DFT results

| crystal | case | functional | remark | adlayer thickness from the outermost atom of the uncoated surface to that of the adsorbates, disregarding hydrogen [angstrom] |
|---|---|---|---|---|
| clean Pt(111) single-crystal surface | ordered monolayer of the alcohol C8H18O (R-OH → RO* + ½ H2, R = octyl), packing density 5 molecules/nm², 1 per supercell | rev-vdW-DF2 | this kind of calculation missed its lab check | 10.3 |